{"formula": "Ni3Cu", "sg": "P4/mmm", "case": "(110) face, d_slab = 3.5 Å", "xc": "PBEsol", "density of states within about 0.2 eV of the Fermi level [states/eV per atom]": 1.629, "spin polarisation near the Fermi level [%]": -76.28, "largest spin moment on one atom [μB]": 0.771}
{"formula": "Ag2ZnIn", "sg": "I4/mmm", "xc": "r2SCAN", "volume [Å³ per atom]": 17.8}